DFT results

Within rev-vdW-DF2, cyclo[CCCH2CH2CCHCH2CH]* → cyclo[CCCH2CH2CCCH2CH]* + H* on Ru(0001) (remark: not checked against measurements) is found to have a reaction energy with each species adsorbed separately of -0.38 eV. CH2CCHC(CH2)OH(ads) → CH2CCHC(CH2)O(ads) + H(ads) on the Mo(111) surface was studied in optB88-vdW//rev-vdW-DF2 (remark: not checked against measurements), where its reaction energy with each species adsorbed separately equals -1.35 eV.